Within r²SCAN+rVV10, a surface Ge atom (bonded to H and 2 Ge, and to C of the adsorbate; 0.1 Å above the adsorbate-free surface's top heavy atom) beside reacted CF2 (inserted into a surface Ge-Si bond) on Si$_{0.5}$Ge$_{0.5}$(100)-(2×1) slab whose dimer atoms each carry one H (at a coverage of 0.82/nm²) (remark: one random arrangement of the alloy; other products may be lower) is found to have a Ge–H bond length of 1.54 angstrom, a smallest bond length d(Ge–Ge) of 2.42 angstrom, a length of the longest germanium–germanium bond of 2.43 angstrom and a surface–adsorbate Ge–C bond length of 2.03 angstrom.